monoclinic HfO2 [P21/c, no. 14], sulfur–strontium complex (SO–SrHf), charge +1, spin 1/2, on the O site with 3 Hf at a mean 2.08 Å, about C1 symmetry, nucleus: S with 2 O at 1.66 to 2.03 Å, 3 Hf at 2.49 to 3.31 Å and 1 Sr at 2.74 Å, part of the defect and with the most spin
functional: HSE06 hybrid DFT
remark: this charge is never the stable one; the isotropic part lacks core polarization
isotropic component of the sulfur-33 hyperfine interaction: 208 MHz
³³S anisotropic hf interaction constant b (A_parallel = a_iso + 2b): 51.7 MHz

GaN, sulfur–vacancy complex (SN–VN), charge +1, spin 1/2, about C1 symmetry, nucleus: S with 4 Ga at 2.26 to 2.34 Å, part of the defect, 3.61 Å from the atom with the most spin
functional: DD-PBE0 on HSE06 geometries
remark: the isotropic part lacks core polarization
isotropic component of the sulfur-33 hyperfine interaction: -0.80 MHz
³³S anisotropic hf interaction constant b (A_parallel = a_iso + 2b): -0.28 MHz

Ge, sulfur–oxygen complex (S_Ge–O_i), at the measured lattice, charge +1, spin 1/2, about C1 symmetry, nucleus: S with 3 Ge at 2.34 to 2.47 Å, part of the defect, 2.88 Å from the atom with the most spin
functional: DD-PBE0 on HSE06 geometries
remark: the isotropic part lacks core polarization
isotropic component of the sulfur-33 hyperfine interaction: 159 MHz
³³S anisotropic hf interaction constant b (A_parallel = a_iso + 2b): 3.48 MHz

Si, sulfur–selenium complex (SSi–SeSi), charge +1, spin 1/2, about C3v symmetry, nucleus: S with 3 Si at 2.29 Å, part of the defect, 2.29 Å from the atom with the most spin
functional: DD-PBE0 on HSE06 geometries
remark: probably depends on the cell's size; sensitive to the k-mesh; the isotropic part lacks core polarization
isotropic component of the sulfur-33 hyperfine interaction: 111 MHz
³³S anisotropic hf interaction constant b (A_parallel = a_iso + 2b): 0.75 MHz

alpha-quartz GeO2 [P3121], S on O's site, charge +1, spin 1/2, about C1 symmetry, nucleus: S with 2 Ge at 2.26 to 2.28 Å, part of the defect and with the most spin
functional: HSE06 hybrid DFT
remark: a lower, rearranged state exists; the isotropic part lacks core polarization
isotropic component of the sulfur-33 hyperfine interaction: 20.6 MHz
³³S anisotropic hf interaction constant b (A_parallel = a_iso + 2b): 82.8 MHz